We ran MS-B86bl on Ag5Al in P4/mmm, No. 123 (P = 6 GPa) and found that its near-Fermi-level density of states (DOS, window half-width ≈ 0.2 eV) is 0.273 states/eV per atom.
We ran r²SCAN on Cd3SnSeTe3 in P4/mmm and found that its near-Fermi-level density of states (DOS, window half-width ≈ 0.2 eV) is 0.198 states/eV per atom.
When LaIrPt in Imma, No. 74 is calculated with HSEsol, the near-Fermi-level density of states (DOS, window half-width ≈ 0.2 eV) is 0.513 states/eV per atom.
When Sc4MgAg in P4/mmm, No. 123 is calculated with r2SCAN-L, the near-Fermi-level density of states (DOS, window half-width ≈ 0.2 eV) is 1.762 states/eV per atom.
When WCu4 in I4/mmm is calculated with LAK (remark: doubtful), the near-Fermi-level density of states (DOS, window half-width ≈ 0.2 eV) is 0.423 states/eV per atom.
When HfTaW4 in Cmmm, No. 65 is calculated with optB88-vdW, the near-Fermi-level density of states (DOS, window half-width ≈ 0.2 eV) is 0.616 states/eV per atom.
We ran HISS+SOC on PdAu2Sn4 in R-3m (+3% uniaxial strain along [0001], other dimensions held) and found that its near-Fermi-level density of states (DOS, window half-width ≈ 0.2 eV) is 0.358 states/eV per atom, its E(ε) − E(0) is 8.067 meV atom⁻¹ and its σ (uniaxial, tension positive) is 3.661 GPa.
When VCu in Pm-3m, No. 221 is calculated with r²SCAN, the near-Fermi-level density of states (DOS, window half-width ≈ 0.2 eV) is 0.780 states/eV per atom and the Fermi-surface average of vF is 2.137 10⁵ m/s.